Mo5W4Ta [P4/mmm] / r²SCAN / interband ε2 (0.5 eV): 37 / interband ε2 (0.75 eV): 30 / interband ε2 (1 eV): 34 / interband ε2 (1.25 eV): 34 / interband ε2 (1.5 eV): 32 / interband ε2 (2 eV): 24
Ti10Sb6P [P-31m] / r²SCAN / interband ε2 (0.5 eV): 66 / interband ε2 (0.75 eV): 47 / interband ε2 (1 eV): 46 / interband ε2 (1.25 eV): 32 / interband ε2 (1.5 eV): 22 / interband ε2 (2 eV): 15